When the band of the antisymmetric Si-O stretch of O bonded to two Si (one mode per cell) at the reacting site before the step O-SiMe3* + Al2Me6 → O-Al2Me5* + SiMe4 (earlier: SiMe3(NMe2) binds at O-H and loses NMe2 as HNMe2) on hydroxylated α-cristobalite SiO₂(101) (single silanols, 4.9 OH/nm²) (slab model with a cell area of 1.6 nm²) is calculated with DFT (PBEsol) (remark: such values missed their lab check in r2SCAN+rVV10), the harmonic vibrational wavenumber ν̃ is 1055 1/cm.